Task: estimate the DFT (LDA) result for Mn2CoMg (space group F-43m) (remark: doubtful: it includes the strain energy of another functional's geometry).
Answer: energy of formation 0.3 eV/atom

Q: What does DFT (r2SCAN) give for Mg2Pb3GeSn2Te8 (space group C2/m)?
A: The energy of formation is -0.5 eV/atom.

Task: estimate the PET-OMat-S (machine-learned potential) result for RuNi3SiGe (space group P-6m2).
Answer: energy of formation -0.2 eV/atom

Q: What does r²SCAN+D3(BJ) give for C10H8N2Se2 (space group P21/c) (remark: doubtful: it includes the strain energy of another functional's geometry)?
A: The energy of formation is 0.0 eV/atom.

Q: What does DFT (r2SCAN) give for InAl3N2P2 (space group P3m1)?
A: The energy of formation is -0.6 eV/atom.

Task: estimate the DFT-PBEsol result for W2PtAl3 (space group R-3m).
Answer: energy of formation -0.3 eV/atom

Q: What does DFT (r2SCAN) give for Ni6Au2Sn4BiSb (space group P1)?
A: The energy of formation is -0.1 eV/atom.

Task: estimate the rVV10 result for VSn3Se5Te3 (space group P3m1).
Answer: energy of formation -0.2 eV/atom

Q: What does hybrid DFT (HSE06) give for MoSnO2 (space group P3m1) (remark: doubtful: it includes the strain energy of another functional's geometry)?
A: The energy of formation is -1.0 eV/atom.

Task: estimate the DFT-PBEsol result for HfAuCu4 (space group F-43m).
Answer: energy of formation -0.3 eV/atom

Task: estimate the PET-MAD-S 1.6 (machine-learned potential) result for CsHgScF6 (space group P312).
Answer: energy of formation -3.1 eV/atom

Task: estimate the AM05 result for HfPt2 (space group I4/mmm) (remark: doubtful: it includes the strain energy of another functional's geometry).
Answer: energy of formation -1.0 eV/atom

Task: estimate the OFR2 result for PtCu8 (space group I4/mmm) (remark: doubtful: it includes the strain energy of another functional's geometry).
Answer: energy of formation -0.1 eV/atom

Task: estimate the optB88-vdW result for Ba2SrAl2SnS9 (space group P-3m1) (remark: doubtful: it includes the strain energy of another functional's geometry).
Answer: energy of formation -1.4 eV/atom

Q: What does DFT (LDA) give for rocksalt plutonium monobismuthide?
A: The energy of formation is -0.3 eV/atom.
Measurements on it find a formation enthalpy of -117 kJ/mol (298 K).

Q: What does DFT (LDA) give for Sr2CaNAs (space group P4/mmm)?
A: The energy of formation is -1.3 eV/atom.

Q: What does DFT-PBEsol give for NbWPt6 (space group P4/mmm)?
A: The energy of formation is -0.3 eV/atom.

Q: What does PET-OMat-S (machine-learned potential) give for Ca2ScAuS6 (space group Fm-3m)?
A: The energy of formation is -0.8 eV/atom.

Q: What does hybrid DFT (HSE06) give for MgAgAlSe3 (space group Cc)?
A: The energy of formation is -1.0 eV/atom.

Q: What does PET-OMat-S (machine-learned potential) give for D022-MgAl3 (space group I4/mmm)?
A: The energy of formation is 0.0 eV/atom.

Task: estimate the RPA@PBEsol result for Mn3Al5 (space group P4/mmm) (remark: doubtful: it includes the strain energy of another functional's geometry).
Answer: energy of formation -0.2 eV/atom

Q: What does DFT (r2SCAN) give for Fe8Co4GaGe3 (space group P-43m)?
A: The energy of formation is -0.1 eV/atom.

Task: estimate the DFT (r2SCAN) result for Tl2Sc2Bi2S (space group I4/mmm) (remark: doubtful: it includes the strain energy of another functional's geometry).
Answer: energy of formation -0.8 eV/atom

Task: estimate the r²SCAN+SOC result for AgInGa5 (space group P4/mmm).
Answer: energy of formation 0.1 eV/atom